Simulation summary

Q: What does HSE06 give for an interstitial N2 molecule in amorphous In-Ga-Zn oxide (In:Ga:Zn = 10:1:1) (at a site beside a void where it rests at charge 0 as an N2 molecule, with N bonded to Zn at 2.26 Å, and N bonded to no metal, Fermi level at the conduction band minimum, against N2 gas) (remark: a learned potential made the glass; not checked against measurements; without dispersion; one site in one model)?
A: The formation energy (charge 0) is 0.76 eV.

Q: What does HISS give for F on O's site in amorphous In-Zn oxide (In:Zn = 1:5) (mean over sites, Fermi level at the conduction band minimum, against ½F2 and ½O2) (remark: a learned potential made the glass; not checked against measurements; some of its traps are shallow in r2SCAN, and may ionise in a larger cell)?
A: The formation energy (charge -1) is 0.55 eV.

Q: What does rev-vdW-DF2 give for adsorbed SiHOC(CH3)(CHC(CH3)(O)) on Cu(111) (remark: this method missed its lab check)?
A: The formation energy (against CH4(g), H2O(g), SiH4(g) and H2(g)) is 4.37 eV.

Q: What does RPBE//rev-vdW-DF2 give for Nb(CH2)(CH3)2Cl2 adsorbed on Si-terminated NbSi2(10-12) (remark: the same calculation in rev-vdW-DF2 missed its lab check; a bond is so stretched that an adsorbate may be little more than its pieces; some starts fell apart, so it may be short-lived)?
A: The formation energy (against Nb(s), CH4(g), HCl(g) and H2(g)) is 1.10 eV.